Simulation summary

We ran HSEsol on Hg8MgCdSe8Te2 (C2) (remark: doubtful: it includes the strain energy of another functional's geometry) and found that its enthalpy of mixing ΔH_mix from the Imm2 end members Hg4CdSe4Te and Hg4MgSe4Te is 0.654 meV atom⁻¹.